DFT results

At the r²SCAN+rVV10 level, CuGa₃As₂Se₂(114) surface [P4̄m2] shows an IE (semilocal DFT) of 4.82 eV and a CBM depth below vacuum (semi-local functional) of 4.36 eV.
According to DFT-r2SCAN, the (010) surface of marcasite-type NiSe2 [Pnnm] has an Ead (intact CH₄, r2SCAN) of -0.08 eV.
At the HSE06 with spin-orbit coupling where it matters, averaged at 300 K, over all directions level, CuCdAlS₃ [C222₁] (carriers: holes) shows a ⟨mh*⟩ (HSE06) of 1.95 m0.
According to DFT-r2SCAN, the (210) surface of NbMnP [Pnma] (remark: on (210), next to Mn and Nb) has a r2SCAN energy of NH₃ fragments coadsorbed on neighboring sites of -1.68 eV.